DFT results

transition-state theory on rev-vdW-DF2//r2SCAN+rVV10 run on clean TiN(100) surface, reaction MoOCl4 → MoOCl3* + Cl* at a full inhibitor layer of 3-hexyne (bound by hexyne → C6H9* + ½ H2; 2.8 per nm²), less one molecule per cell,, 1.78 nm² cell, gas at 10 Pa (remark: not checked against measurements; its electronic state is in doubt; with estimated vibrations) finished: E_a(from adsorbed state, 400 °C) in the Arrhenius rate law = 0.62 eV, log10 of the rate constant from the adsorbed state in s⁻¹ at 400 °C = 8.6, log10(k_−1/s⁻¹) for the reverse step at 400 °C = 11.3, log10 of the forward rate per site in s⁻¹ at 400 °C, ignoring the reverse reaction = 4.1
transition-state theory on optB88-vdW//r2SCAN+rVV10 (no better than guessing on published processes) run on bare Mo(110) compared with amorphous SiO₂ with 4.1 F per nm², initial uptake of MoOCl4 with no inhibitor, precursor at 10 Pa (remark: r2SCAN+rVV10 missed its lab check on sticking probabilities; first steps on ideal surfaces, not a film's selectivity; one patch of a glass that a learned potential made; the limits are for a further step that takes 1 s or no time; the slab has a lower form; this approach missed its lab check on selectivity; uptake on Mo(110) may be too high; uptake on fluorinated SiO2 is rough) finished: lower limit of the decadic logarithm of the Mo(110)/fluorinated SiO₂ uptake rate ratio at 250 °C = 10.4, lower limit of the decadic logarithm of the Mo(110)/fluorinated SiO₂ uptake rate ratio at 400 °C = 9.1, lower limit of the decadic logarithm of the Mo(110)/fluorinated SiO₂ uptake rate ratio at 550 °C = 8.2, upper-bound log10 uptake-rate ratio, Mo(110) to fluorinated SiO₂, at 250 °C = 13.0, upper-bound log10 uptake-rate ratio, Mo(110) to fluorinated SiO₂, at 400 °C = 14.0, upper-bound log10 uptake-rate ratio, Mo(110) to fluorinated SiO₂, at 550 °C = 14.7
transition-state theory on optB88-vdW//r2SCAN+rVV10 run on (101)-oriented α-cristobalite SiO₂ with surface Si–H species at an areal density of 4.9 nm⁻², bis(ethylbenzene)molybdenum adsorbed, 1.63 nm² cell (remark: not checked against measurements) finished: log10 of the first-order rate constant for molecular desorption in s⁻¹ at 150 °C = 9.6, log10 of the first-order rate constant for molecular desorption in s⁻¹ at 250 °C = 11.2, log10 of the first-order rate constant for molecular desorption in s⁻¹ at 350 °C = 12.3, log10 of the first-order rate constant for molecular desorption in s⁻¹ at 450 °C = 13.0
r2SCAN+rVV10 run on bare TaN(100), cubic phase, distorted, reaction Ru(dmbd)(CO)3 → C9H9O3Ru* + H* (by C-H scission, on the surface's metal atoms; Ru(dmbd)(CO)3 = tricarbonyl(2,3-dimethylbutadiene)ruthenium), 1.54 nm² cell (remark: a structure isn't fully relaxed; other bonds change too; the ideal slab's distortion is peculiar to this cell) finished: Bader charge of the reacting Ta atom at the transition state = 2.30 e, Bader charge of the reacting C atom at the transition state = -0.46 e, Bader charge of the reacting H atom at the transition state = -0.24 e
transition-state theory on optB88-vdW//r2SCAN+rVV10 run on pristine Ru(0001), reaction Ru(EtCp)2 → C14H17Ru* + H* (by C-H scission; Ru(EtCp)2 = bis(ethylcyclopentadienyl)ruthenium) at a full inhibitor layer of octylphosphonic acid (bound by OctPO3H2 → PC8H18O3* + ½ H2; 5.7 per nm²), less one molecule per cell,, 1.57 nm² cell, gas at 10 Pa (remark: not checked against measurements; from a constrained structure, not a true saddle; the reference layer relaxed to a lower form; with estimated vibrations) finished: E_a(from adsorbed state, 250 °C) in the Arrhenius rate law = 3.49 eV, log10 of the rate constant from the adsorbed state in s⁻¹ at 250 °C = -20.8, log10 of the reactive sticking coefficient at 250 °C = -31.1
rev-vdW-DF2//r2SCAN+rVV10 run on a-HfO₂ slab with 6.7 surface OH per nm², reaction O-H* + MoCl5 → O-MoCl4* + HCl at a full inhibitor layer of bis(dimethylamino)dimethylsilane (bound by SiMe2(NMe2)2 + H* → SiC4H12N* + C2H7N; 1.7 per nm²), less one molecule per cell,, 1.19 nm² cell (remark: not checked against measurements; one patch of a glass that a learned potential made) finished: energy of the adsorbed products relative to the separated reactants = -1.54 eV, ΔE, separated reactants → separated products = -1.16 eV
transition-state theory on optB88-vdW//r2SCAN+rVV10 run on a-Al₂O₃ slab with 7.2 surface OH per nm², reaction MoCl5 → MoCl4* + Cl* at a full inhibitor layer of benzoic acid (bound by PhCOOH + OH* → C7H5O2* + H2O; 4.5 per nm²), 1.11 nm² cell, gas at 10 Pa (remark: not checked against measurements; from a constrained structure, not a true saddle; one patch of a glass that a learned potential made; the slab has a lower form; with estimated vibrations) finished: log10 of the rate constant from the adsorbed state in s⁻¹ at 400 °C = -26.6
rev-vdW-DF2//r2SCAN+rVV10 run on pristine W(110), reaction Hf(NMe2)4 → C8H23HfN4* + H* (by C-H scission; Hf(NMe2)4 = tetrakis(dimethylamido)hafnium) at a full inhibitor layer of phenylphosphonic acid (bound by PhPO3H2 → PC6H6O3* + ½ H2; 2.0 per nm²), less one molecule per cell,, 1.48 nm² cell (remark: not checked against measurements) finished: energy of the transition state with respect to the separated reactants = -1.69 eV, activation energy from the adsorbed state = 0.29 eV, change in transition-state energy due to the inhibitor (inhibited − uninhibited, most favorable site on each) = 1.35 eV, energy of the adsorbed products relative to the separated reactants = -2.29 eV